Computed values

Q: What does WC give for Cu4PbGeS4Se2 (Cm)?
A: The electronic density of states near the Fermi level (within about 0.4 eV) is 0.338 states/eV per atom.

Q: What does MACE-MPA-0 (machine-learned potential) give for beta-zinc diphosphide?
A: The ΔEf is -0.27 eV atom⁻¹.
Measurements on ZnP2 (phase not stated) find a formation enthalpy of -101.7 kJ/mol (298 K, relative to white phosphorus).

Task: estimate the GGA-PBEsol result for Ag at the Cd position in CdZn2S3 (Imm2) (1 in 5).
Answer: substitution energy 1.87 eV

Q: What does r2SCAN+SOC give for La3Rh2In3 (P-62m) (remark: doubtful: it includes the strain energy of another functional's geometry)?
A: The ΔEf is -0.72 eV atom⁻¹.